First-principles data

Calculations on Zr2SSe2Te [Cm] (-1.5% [010] uniaxial strain) with LDA yield a N(E) within ~0.2 eV of E_F of 0.135 states/eV per atom.